With r2SCAN+rVV10, we obtain for amorphous Si38H35C27 at 2.136 g/cm³ (remark: a learned potential made the glass; the alloy has partly unmixed) a harmonic vibrational heat capacity per unit mass at 500 K of 1.22 J g⁻¹ K⁻¹ and a harmonic vibrational heat capacity per unit mass at 600 K of 1.32 J g⁻¹ K⁻¹.
With r2SCAN+rVV10, we obtain for amorphous Si0.52Al0.34La0.14O1.509N0.168 (remark: a learned potential made the glass) a Cahill-Pohl minimum thermal conductivity at 300 K of 1.1 W m-1 K-1, a Cahill–Pohl κ_min(T → ∞) of 1.2 W m-1 K-1, a longitudinal sound speed c_L of 5.97 km s⁻¹ and a transverse sound speed c_T of 3.29 km s⁻¹.
With HSE06, we obtain for Cr incorporated on the Ta site (Cr_Ta) in amorphous Ta28.57O71.43 (at.%) (arithmetic mean over sites) (remark: this method failed its lab check; a learned potential made the glass) a trap level E_t − E_v (+/0) of 1.46 eV, a trap depth E_c − E_t (+/0) of 3.42 eV, a trap level E_t − E_v (0/-) of 1.92 eV, a trap depth E_c − E_t (0/-) of 2.97 eV, a trap level E_t − E_v (-/2-) of 2.28 eV and a trap depth E_c − E_t (-/2-) of 2.60 eV.
With r2SCAN with HSE06's shift, we obtain for amorphous In64Zn23W13 oxide (remark: a learned potential made the glass) a theoretical band gap energy by the Tauc method of 2.916 eV and a n(633 nm) of 2.119.